According to CCSD(T)//ωB97X-D3(BJ), the gas-phase DEA reaction AsO$_{2}$ + e⁻ → AsO + O⁻ (remark: not checked against measurements) has a thermochemical threshold energy at 0 K of 2.23 eV.

At the rev-vdW-DF2 level, the reaction MoO(CH3)Cl* → MoOCl* + CH3* on Mo(110) (remark: this method missed its lab check; an earlier saddle may be higher) shows an activation barrier from the adsorbed reactant of 0.05 eV.

According to BEEF-vdW on rescaled rev-vdW-DF2 geometries, H substituting for one Al atom in the top layer of Al/Ir-terminated IrAl(110) (H sits at the side of the vacancy, whose formation is included) (remark: the same calculation in rev-vdW-DF2 missed its lab check on pure metals) has a substitution energy (H taken from gaseous ½ H2, Al returned to solid Al) of 2.70 eV and a segregation energy (from the like site 4.4 Å deep, negative if this site is favored) of -0.21 eV.

According to B2GP-PLYP-D3(BJ)//ωB97X-D3(BJ), dissociative ionization of gaseous SnF(NH$_{2}$)$_{2}$ into Sn(NH$_{2}$)$_{2}$ + F⁺ + 2 e⁻ by electron impact (remark: not checked against measurements) has a thermochemical threshold energy at 0 K of 20.42 eV.

According to r²SCAN, an O atom (bonded to 4 In at 2.06 to 2.45 Å) (the lower in coupling of 2 such) in a-In$_{2}$O$_{3}$ (melt-quench model no. 2, without defects) (remark: such values missed their lab check; a learned potential made the glass) has a quadrupole coupling C_Q of ¹⁷O of 1.33 MHz and a field-gradient asymmetry η of 0.56.

According to rev-vdW-DF2, the transition state for diffusion of F into the Si-terminated C54-TiSi2(111) surface (axes a < b < c, the most weakly bound atom of an adsorbed layer of 4.4 F atoms/nm² (3 per cell), with the others left on the surface, between its most stable site up to 2.15 Å deep and that 2.15 to 4.3 Å deep) (remark: the clean surface is partly reconstructed) has a largest displacement of a host atom (in the cell, from all its F atoms together) of 0.62 Å and a strain energy of the host lattice (in the cell, from all its F atoms together) of 1.92 eV.

At the PBE0-D3(BJ)//ωB97X-D3(BJ) level, gaseous RuBr(CO)3 (name: bromotricarbonylruthenium) (remark: not checked against measurements) shows a vertical ionization energy of 8.92 eV, an adiabatic ionization energy of 7.97 eV, a vertical electron affinity of 2.47 eV, an adiabatic electron affinity of 2.80 eV and an anion vertical detachment energy of 3.56 eV.

According to RPBE//r2SCAN+rVV10, the reaction Al(CH3)3* → Al vacancy + Al(CH3)3(g) at a top Al atom (originally bonded to 2 O and 2 F) on a-Al$_{2}$O$_{3}$ with 7.2 F/nm² (1.11 nm² surface cell) (remark: not checked against measurements; a state may be metastable; one patch of a glass that a learned potential made; the surface is metastable, as it has a lower form) has a desorption energy of the etch product of 0.02 eV.

According to rev-vdW-DF2, Y adatom on free-standing monolayer InSe (remark: the same atoms are lower as another defect; such values missed their lab check) has a transition level above valence band (+1/0) of 1.22 eV, a transition level below conduction band (+1/0) of 0.25 eV, a transition level relative to the vacuum level (+1/0) of -4.94 eV, a transition level above valence band (0/-1) of 1.56 eV, a transition level below conduction band (0/-1) of -0.10 eV and a transition level relative to the vacuum level (0/-1) of -4.60 eV.

According to DD-PBE0, F on O's site in amorphous In-Ga oxide (In:Ga = 1:5) (at an O site originally bonded to Ga at 1.85 Å, Ga at 1.86 Å, In at 2.18 Å, Fermi level at the conduction band minimum, against ½F2 and ½O2) (remark: a learned potential made the glass; not checked against measurements; one site in one model) has a formation energy (charge +1) of 0.20 eV and a formation energy (charge -1) of 0.00 eV.

According to r²SCAN, cleavage fracture along a (0001) sheet of C_i defects in ruthenium metal (Ru) (P6$_{3}$/mmc, No. 194) (1 C per 4 primitive in-plane unit cells (planar density 3.95 × 10¹⁴ cm⁻²), electrically neutral cell, fracture plane between layers initially 2.13 Å apart) has a traction (at a rigid opening of 0.25 Å) of 31.9 GPa, a traction (at a rigid opening of 0.45 Å) of 39.8 GPa, a traction (at a rigid opening of 0.54 Å) of 40.4 GPa, a traction (at a rigid opening of 0.65 Å) of 39.6 GPa, a traction (at a rigid opening of 0.9 Å) of 34.2 GPa and a traction (at a rigid opening of 1.4 Å) of 19.2 GPa.

According to PBE0-D3(BJ)/SMD//B3LYP-D4, the aqueous cleavage of the Y-O bond of Y(OH)2(H2O)-OSi(OH)3 (a cluster model of a silicate of Y) by HCl (3 further explicit waters, etchant at 1 mol/L, its parts already together, a path on which the metal first binds the new group) (remark: this method missed its lab check; includes the metal's uptake of water; the metal may hold too few waters; forms with a further bridge, which can be much lower, were left out) has a Gibbs energy of the reactant complex relative to the separated reactants (25 °C) of -96.0 kJ/mol, a Gibbs energy of the first transition state relative to the separated reactants (Y-Cl forms, 25 °C) of -79.7 kJ/mol, a Gibbs energy of the intermediate relative to the separated reactants (with the bond whole and a new group other than water on the metal, 25 °C) of -96.6 kJ/mol, a Gibbs energy of the second transition state relative to the separated reactants (Y-O breaks, 25 °C) of -60.0 kJ/mol and a Gibbs energy of the product complex relative to the separated reactants (25 °C) of -70.1 kJ/mol.

At the r2SCAN+rVV10//rev-vdW-DF2 level, the reaction RhCp(CO)2* → Rh(CO)2* + (Cp)* on Rh(111) precovered with 12.7 H per nm² (1.57 nm² cell) (remark: the same calculation in rev-vdW-DF2 missed its lab check on clean surfaces' barriers; DFT didn't follow the whole path; the slab's lower magnetic state isn't used) shows an activation barrier from the adsorbed reactant of 0.67 eV and an energy of the transition state relative to the gas-phase reactant of -2.37 eV.

At the HSE06 + Boltzmann transport with a constant mean free path level, La$_{4}$CoCd (F-43m, No. 216) (cell and coordinates from the r²SCAN meta-GGA) (remark: the same calculation in r2SCAN missed its lab check) shows an ordinary weak-field Hall coefficient at 295 K (negative if electron-like) of -11.3 ×10⁻¹⁰ m³/C.

According to DD-PBE0, non-crystalline In-Si oxide with In and Si in a 14:1 molar ratio (remark: a learned potential made the glass; not checked against measurements) has an electronic dielectric constant of 3.97.

At the harmonic transition-state theory on RPBE//rev-vdW-DF2 level, the reaction chd* → cyclo[CH2CHCHCHCHCH]* + H* on Al-terminated Al3Ti(110) (chd: 1,3-cyclohexadiene) (remark: the reactant is unbound in this method, so this means little) shows a log10 of the forward rate constant in s⁻¹ (200 °C) of 3.5, a log10 of the forward rate constant in s⁻¹ (300 °C) of 5.1 and a log10 of the forward rate constant in s⁻¹ (400 °C) of 6.3.